{"compound": "monoclinic ordered Zr0.5Ti0.5Si", "space_group": "P21/m, No. 11", "method": "r2SCAN", "C46 [GPa]": -4.8}
{"compound": "tetragonal BiSc2O2", "space_group": "I4/mmm, No. 139", "method": "r2SCAN", "n(Bi 6s) per atom summed over filled states": 1.8, "bismuth 6s band centre (filled states only, Fermi level at zero) [eV]": -11.02, "n(Bi 6p) per atom summed over filled states": 3.8, "bismuth 6p band centre (filled states only, Fermi level at zero) [eV]": -2.47, "n(Sc 3d) per atom summed over filled states": 1.3, "scandium 3d band centre (filled states only, Fermi level at zero) [eV]": -5.04}